Crystal	Case	Method	Remark	Shortest bond length O-Hf [Å]	Longest bond length O-Hf [Å]	Bond length O-Si (to the adsorbate) [Å]
hydroxylated monoclinic HfO2(-111), with 2.3 terminal OH and 2.3 bridging OH per nm²	surface O atom (bonded to 3 Hf, and to Si of the adsorbate; 1.4 Å below the adsorbate-free surface's top heavy atom) beside the adsorbed product of the step O-SiH2(NHtBu)* + H2O → O-SiH2(OH)* + tBuNH2 (earlier: SiH2(NHtBu)2 binds at O-H and loses NHtBu as tBuNH2), coverage 0.76 per nm²	r²SCAN+rVV10	the product may have lower forms	2.19	2.38	1.76